r2SCAN predicts that Cu2Rh2La3Si4 (Immm) has a C_abs/V of a small sphere in water (400–700 nm) of 20 μm²/μm³ and a C_abs/V of a small sphere in water (700–1350 nm) of 5.5 μm²/μm³.